RaBaSb (I4/mmm)
functional: linear response in PBEsol
electron-phonon coupling constant λ: 0.59

CaNi4B (P6/mmm)
functional: r2SCAN, from the optical spectrum
ħω_p (Drude): 3.19 eV

YRuGeSb (Immm)
functional: r²SCAN
mass per unit volume: 7.63 g/cc
cohesive energy E_c: 4.83 eV/atom
electronic DOS g(E_F): 0.447 per eV per atom

FeNi2P2 (P-4m2)
functional: r²SCAN
magnetization M: 0.0 μB/atom